Computed values

Crystal & Symmetry & Case & Method & Remark & E$_{ads}$(dissociated N$_2$, adjacent fragments, MLIP//MLIP) [eV] \\
\hline
CrNiP & Pnma & (210) surface & PET-MAD, on structures that it relaxed and DFT didn't & on (210), next to Cr, Ni and P & -0.33 \\
tetragonal FeCo$_3$Al$_2$ & P4/mmm & (110) slab & PET-MAD, on structures that it relaxed and DFT didn't & on (110), next to Al, Co and Fe & -1.59 \\
cubic Mn$_2$FeSi & F$\bar{4}$3m & (110) slab & PET-MAD, on structures that it relaxed and DFT didn't & on (110), next to Fe, Mn and Si & -2.55 \\